DFT results

Calculations on R-3c LaAlO3(10-14) on P21/m PbTi3O7(100) with r2SCAN+rVV10 with HSE06 band edges yield a barrier height for holes going from the film to the substrate of -0.709 eV and a barrier height for electrons going from the substrate to the film of 1.25 eV. Calculations on rhombohedral Bi2Te2S(0001) on top of cubic Li2O(111) with r2SCAN+rVV10 with HSE06 band edges yield a barrier height for holes going from the film to the substrate of 0.141 eV and a barrier height for electrons going from the substrate to the film of -6.29 eV. Calculations on Fm-3m AgBr(100) on I4/mmm Ba2ZrO4(001), fit 2 with r2SCAN+rVV10 with HSE06 band edges yield a barrier height for holes going from the film to the substrate of 0.827 eV and a barrier height for electrons going from the substrate to the film of -1.84 eV. Calculations on triclinic HfZrO4(001) [baddeleyite (001)] deposited on cubic BN(100) with r2SCAN+rVV10 yield a work of separation of 4.89 J/m^2, a smallest cross-interface atomic separation of 1.49 Å and an interfacial dipole of -3.42 eV. Calculations on cubic Au(100) deposited on tetragonal SnF4(001), coincidence cell 2 with r2SCAN+rVV10 (remark: this method failed a lab check: work of separation) yield a work of separation of 0.369 J/m^2. Calculations on Ir in contact with SiGe(110) with DFT (r2SCAN) yield a specific interfacial energy of -1.11 J/m^2. Calculations on Zr2Ta3Si (P63/mmc) with DFT (r2SCAN) yield a ρ of 10.85 g/cm3, a cohesive energy (E_coh) of 6.87 eV per atom and a DOS at the Fermi level of 1.241 per eV per atom. With DFT (PBEsol), we obtain for tetragonal V2W2Os (I4/mmm) an atomic volume of 14.2 A^3/atom.